First-principles data

At the PBE0-D3(BJ)/SMD//B3LYP-D4 with no outer waters and a literature proton hydration energy level, the dissociation of aqueous [Cr(C₂H₄NO₂)(H₂O)₄]²⁺ into [Cr(C₂H₄NO₂)(OH)(H₂O)₃]⁺ and H⁺ (ligand, in any protonation state: glycinate) (remark: the same calculation in ωB97M-V/SMD missed its lab check; the method's mean absolute error on like measurements is 4.1 log units) shows an acid ionization constant (pK_a) at 25 °C of 2.1.
At the HISS level, Bi on Zn's site in wurtzite ZnO in P63mc (net spin 0 μB at charge +3 and 1 μB at charge +2) (remark: one vibration describes it poorly; such barriers missed their lab check, and real ones can be far lower) shows a classical barrier for electron capture at charge state +3 (configuration-coordinate diagram) of 1.22 eV, a Marcus electron-capture barrier, q = +3 of 0.45 eV, a classical thermal barrier for hole capture from the 1D configuration-coordinate model, starting charge state +2 of 0.17 eV and a Marcus activation energy for hole capture by the defect in charge state +2 of 0.08 eV.
At the LAK on r2SCAN geometries level, a Ga atom (bonded to 5 O at 1.89 to 2.08 Å) in In-Ga-Zn oxide (amorphous, 1:3:2 metal atomic ratio) (non-defective cell, melt-quench realization 8) (remark: such values missed their lab check; a learned potential made the glass) shows a NQCC C_Q for Ga-71 of 11.1 MHz.
According to GGA-PBEsol, the band of the umbrella of CH3 bonded to Si (one mode per cell) at the reacting site after the step SiH3CH3(g) → SiH2CH3* + H* (at two bonded surface atoms (bare Ge and bare Ge)) on otherwise H-terminated Si(110) (cell area 1.3 nm²) (remark: not checked against measurements; the product may have lower forms; rough, from few k-points) has an absolute IR intensity A per cell (E ∥ surface, both directions summed) of 3.8 km/mol.
According to r²SCAN, Au substituted at the Ti position in non-crystalline Ti₃₈B₂₅N₃₇ (unweighted average over sites) (remark: not checked against measurements; a learned potential made the glass) has an energy of substitution with Au and Ti chemical potentials taken from the bulk elements of 4.06 eV.
At the r²SCAN level, an In atom (bonded to 5 O and 1 H; to 5 O without the defect; 2.02 Å from the defect) at interstitial H (charge -1; as H on metal; nearest metals Zn at 1.6 Å, In at 2.0 Å, Zn at 2.4 Å, Zn at 2.7 Å and Zn at 3.1 Å) in amorphous In-Zn mixed oxide with a molar In-to-Zn ratio of 1:1 (remark: such values missed their lab check, which had only other elements; a learned potential made the glass; usually not the lowest form at this charge; includes a lasting rearrangement of the glass) shows a C_Q(¹¹⁵In) of 241 MHz and an electric field gradient asymmetry parameter of 0.50.
According to r2SCAN with HSE06 band edges, a Cu interstitial (Cuᵢ) in ZnMgO₂ in Pmc2₁ (ordered alloy, chemical potentials referenced to the elemental phases) (remark: a lower state may be missing; not checked against measurements) has a defect formation energy at mid-gap of 2.13 eV and an equilibrium charge state for a mid-gap Fermi level of 1 e.
According to r2SCAN+rVV10, Pca2_1 HfO₂:Ca with 3.12% Ca on the cation sublattice and 1.56% compensating plus 3.12% uncompensated V_O on the O sublattice (fully relaxed, one Hf₃₁CaO₆₁ SQS, lowest unconstrained polarization switching pathway found for 32 f.u.) (remark: the saddle is unconfirmed) has an average volume per cation in the transition-state structure of 32.95 Å^3 and a theoretical band-gap energy (at the transition state) of 1.7 eV.
At the r2SCAN on HSE06 geometries level, a Ru interstitial (Ruᵢ) in corundum (Al₂O₃) (charge 0, spin 1, about S6 symmetry, nucleus: O with 4 Al at 1.86 to 1.98 Å, 4.68 Å from the atom with the most spin, mean of 6 alike) (remark: the ground state is unsure; in a test radical the isotropic part was over 25% off the all-electron value) shows a Fermi contact hyperfine coupling a_iso of ¹⁷O of -1.93 MHz and a ¹⁷O anisotropic hfi parameter (A∥ − a)/2 of -0.24 MHz.
According to DD-PBE0 on HSE06 geometries, a F–vacancy defect pair (FO–VZr) in zircon-type ZrSiO₄ (charge 0, spin 1/2, about C1 symmetry, nucleus: O with 1 Si at 1.61 Å and 2 Zr at 2.14 to 2.28 Å, 2.71 Å from the atom with the most spin) (remark: this charge is never the stable one; the sign means little, as η is near 1) has an electric quadrupole interaction constant eQV_zz/h of O-17 of -2.71 MHz.
According to r2SCAN+rVV10 on r2SCAN geometries, interstitial Co in amorphous GeS₂ (EF = Eg/2 above the VBM) (remark: not checked against measurements; a learned potential made the glass; the guest binds to a flaw of the glass in some cells) has a minimum-energy charge state q of 0.00 e.
According to r2SCAN with semicore states, an O atom (bonded to 3 In and 1 Zn at 1.96 to 2.44 Å) in amorphous In-Zn mixed oxide with a molar In-to-Zn ratio of 1:5 (non-defective cell, melt-quench realization 5) (remark: such values missed their lab check; a learned potential made the glass) has an oxygen-17 quadrupolar coupling C_Q of 2.67 MHz.
At the ωB97M-V//ωB97X-D3(BJ) level, the gas-phase dissociation MoCl5(py)⁺ → MoCl4(py) + Cl⁺ (py: pyridine) (remark: not checked against measurements; far from the other functionals) shows a D(0 K) of 5.91 eV.
At the r²SCAN level, N_O point defect close to the interface of amorphous HfO₂ on amorphous InGaZn₄O₇ (6.5 Å from interface 2 in a-InGaZn₄O₇, coordinated by 1 Ga, 1 In and 2 Zn) (remark: one site in one model; a metastable level in HSE06; the glass itself may hold the carrier; the same calculation in HSE06 missed its lab check) shows a defect level (0/-1) above EV of a-InGaZn₄O₇ of 0.72 eV.
According to RPBE//rev-vdW-DF2, atomic I on mixed-terminated (Co/Si) CoSi(100) precovered with 4.3 PF₃ species per nm² (surface cell area 1.17 nm²) (remark: the same calculation in rev-vdW-DF2 missed its lab check on clean surfaces) has an adsorption energy E_ads (negative = bound) of -1.75 eV and a change in adsorbate binding energy from the clean surface (positive = weakened, negative = strengthened) of 0.43 eV.
At the LAK level, interstitial fluorine in an a-ZrO₂ stack contacted on both sides by TiN(001) electrodes, with an O excess of 5.2 nm⁻² (at interface 1, 2.4 Å away from the last atomic plane of the electrode, 8.6×10¹³ cm⁻²) (remark: one site in one model; only metastable here) shows a change in the electrode's Bader electron count caused by the defect of -0.43 and a charge state of the F atom by Bader charge partitioning of -0.75 e.
According to PBEsol on HSE06 geometries, a Si–O defect pair (Si(La)–Oᵢ) in hexagonal La₂O₃ (charge +2, spin 1/2, about Cs symmetry, nucleus: La with 7 O at 2.34 to 2.77 Å, 4.77 Å from the atom with the most spin) has a net spin within the atom's Voronoi cell of 0.002 electrons.
According to HISS, a Mg–vacancy defect pair (MgHf–VO) in ZrHfO₄ in Pc (O site, 2 Hf + 1 Zr neighbours at a mean 2.11 Å, net moment 1 μB at charge +1 and 0 μB at charge 0) (remark: one charge is never the lowest (negative U); the host also self-traps holes; such barriers missed their lab check, and real ones can be far lower) has a classical thermal barrier for hole capture from the 1D configuration-coordinate model, starting charge state 0 of 0.01 eV and a Marcus activation energy for hole capture by the defect in charge state 0 of 0.01 eV.
According to HSE, a-In-Ga-Zn-O (In:Ga:Zn = 2:1:3) containing an O_i defect (at a site where it rests at charge 0 as a peroxide ion, with O bonded to Zn at 2.01 Å, Ga at 2.13 Å, Zn at 2.39 Å, and O bonded to Zn at 1.98 Å, Zn at 2.09 Å, In at 2.50 Å) (remark: a learned potential made the glass; not checked against measurements, and a related check on crystals missed; the RPA puts such levels lower in energy; one site in one model; includes a lasting rearrangement of the glass) has a (0/-2) CTL below the CBM of 0.40 eV.
According to r²SCAN, an O atom (bonded to 3 In and 1 Ga; to 2 In and 1 Ga without the defect; 3.97 Å from the defect) at an O vacancy (charge +2; the missing O was bonded to 1 In and 2 Ga; nearest metals In at 1.9 Å, Ga at 2.2 Å, Ga at 2.7 Å, Ga at 3.4 Å and Ga at 3.5 Å) in In-Ga-Zn oxide (amorphous, 3:2:1 metal atomic ratio) (remark: not checked against measurements; a learned potential made the glass; includes a lasting rearrangement of the glass; without the cell's charged background, about 0.2 eV higher per unit of positive charge; with the core hole its sign may differ) has an initial-state O 1s core-level shift (CLS) from the mean O binding energy in the defect-free film of -0.36 eV and a defect-induced initial-state shift in the O 1s binding energy of the same atom of 0.11 eV.
At the rev-vdW-DF2 level, ferromagnetic Co(0001) with subsurface interstitial F (2.1 × 10¹⁴ F atoms/cm², most stable position down to a depth of 2.15 Å) shows a vertical offset of F above the highest atoms of the clean substrate of -0.88 angstrom, a F–Co NN distance of 1.94 angstrom, a net Bader charge of F of -0.72 e and a Δm_tot of the slab of 1.1 μB.
At the r²SCAN level, a Ga atom (bonded to 5 O; 2.66 Å from the defect) at interstitial H (charge -1; as a hydroxyl; nearest metals Zn at 2.4 Å, Zn at 2.5 Å, Ga at 2.6 Å, Ga at 2.7 Å and Zn at 2.7 Å) in amorphous Ga-Zn mixed oxide with a molar Ga-to-Zn ratio of 1:1 (remark: such values missed their lab check; a learned potential made the glass; metals trap two of the electrons; includes a lasting rearrangement of the glass) shows a NQCC C_Q for Ga-71 of 11.9 MHz and an electric field gradient asymmetry parameter of 0.16.
At the DD-r2SCAN level, an O substitutional on F (OF) in CaF₂ in Fm3̄m (N↑ − N↓ equivalent to 1 μB at q = +2 and 0 μB at q = +1) (remark: such values missed their lab check) shows a free-to-bound emission linewidth at 0 K (electron capture in charge state +2) of 0.70 eV and a PL band width W(0 K) for hole capture by the +1 state of 0.63 eV.
According to HSE06 ΔSCF, a Si atom (bonded to 1 F at 1.61 Å, 2 Ge at 2.34 to 2.35 Å and 1 Si at 2.42 Å; bonded to the added F; 0.7 Å into the Si0.75Ge0.25 from the Si0.75Ge0.25/SiO2 interface at the channel's lower face) at a Si dangling bond (backed by two Ge and one Si) with added F (charge 0; at the Si0.75Ge0.25/SiO2 interface at the channel's lower face) in a stack of HfO₂/SiO₂ on strained Si₀.₇₅Ge₀.₂₅(001) with the in-plane lattice constant of Si (remark: atoms' shifts narrowly missed their lab check; one small model of the interface; the alloy is an ordered stand-in; the frozen core made Si's shifts 12% too large in test molecules) has a XPS binding-energy shift of Si 2p from the same atom's defect-free value of 1.07 eV.
According to r2SCAN-D4/SMD//B3LYP-D4 with no outer waters, the aqueous conversion of [Zr(C2O4)2(OH)(H2O)3]⁻ (dodecahedral, singlet, ligand bound by 4 carboxyl O) to [Zr(C2O4)2(OH)(H2O)]⁻ (octahedral, singlet, ligand bound by 4 carboxyl O) (balanced by liquid water; ligand, in any protonation state: oxalate) (remark: not checked against measurements) has a Gibbs energy change under standard-state conditions at 25 °C of 6.8 kJ mol⁻¹.
According to PBEsol on HSE06 geometries, Zr on Al's site next to a vacancy of N in wurtzite AlN in P63mc (charge -1, spin 1/2, about Cs symmetry, nucleus: N with 4 Al at 1.88 to 1.92 Å, 4.12 Å from the atom with the most spin, mean of 2 alike) has an isotropic hyperfine parameter A_iso of ¹⁴N of 3.24 MHz, a ¹⁴N dipolar HFCC A_dip (A∥ = A_iso + 2A_dip) of 0.61 MHz, a ¹⁴N nuclear quadrupole coupling constant of -0.12 MHz and a net spin within the atom's Voronoi cell of 0.012 electrons.
At the ωB97M-V//ωB97X-D3(BJ) level, the gas-phase dissociative electron attachment e⁻ + Ti(vinyl)(NMe2)3 → Ti(NMe2)3 + C2H3⁻ (remark: not checked against measurements) shows a thermodynamic threshold (T = 0 K) of 2.38 eV.
At the r²SCAN level, Cu in Fm-3m (in shear on (111) along [1-10], other stresses relaxed) shows a shear-induced dilatation at 17.5% shear strain of 0.4 %.
At the ωB97X-D3(BJ) level, the W(CH₂)(CH₃)₅···NH₃ product complex formed by gas-phase abstraction from W(CH₃)₆ by NH₂ (doublet spin state) shows an entropy change from the isolated reactants at 298 K and 1 bar of -147.3 J/(mol K), a W···N separation in the additional bonding contact between the reactants of 2.32 angstrom, a Mayer bond order (MBO) of the additional W–N bond linking the reactants of 0.46, a sum of Hirshfeld charges on the atoms of the first reactant of -0.12 e and an integrated spin density on the atoms of reactant 1 of 0.99.
At the harmonic transition-state theory on rev-vdW-DF2 level, CH₃CH₂I* → CH₂CH₂I* + H*, Ru(0001), 3.1 Me-amd nm⁻² precoverage (1.59 nm² cell, Me-amd: N,N'-dimethylacetamidinate) (remark: this method missed its lab check on clean surfaces' barriers; only an estimate, as no saddle converged; may be too fast, as any rise to the separated fragments isn't counted; a reactant or product has no intact minimum; further bonds break past the saddle) shows a 200 °C forward rate constant, log10(k/s⁻¹) of 6.0, a 300 °C forward rate constant, log10(k/s⁻¹) of 7.1 and a 400 °C forward rate constant, log10(k/s⁻¹) of 7.9.
At the rev-vdW-DF2 with spin-orbit coupling level, monolayer GaSe-type InS on a polar α-In₂Se₃-type In₂S₃ monolayer (1×1/1×1, polar layer adapted to the lattice by strain, P toward GaSe-type InS, stacked on the fourfold-metal face) (remark: not checked against measurements) shows an E_VBM − E_vac(top) at 0.29 of the way from Γ to M of -5.753 eV, a layer 1 contribution to the VBM (layers counted from the bottom) of 100 %, a layer 2 contribution to the VBM (layers counted from the bottom) of 0.00 %, a conduction band edge at Γ with respect to the vacuum level above the slab of -4.964 eV, a layer 1 character of the conduction-band minimum (bottom layer = 1) of 33 % and a layer 2 character of the conduction-band minimum (bottom layer = 1) of 67 %.
According to RPBE ΔSCF on r2SCAN+rVV10 geometries, an F atom (bonded to S; F-S 1.57 Å; one of 2 alike) of intact adsorbed SF4 on Ir(111) (clean surface) (coverage 0.98 × 10¹⁴ cm⁻²) (remark: not checked against measurements; at best metastable, as a reacted form is lower) has a ΔEB(F 1s) + Φ(adsorbate-free surface), relative to gaseous SF₄ F bonded to S at 1.56 Å of -3.19 eV.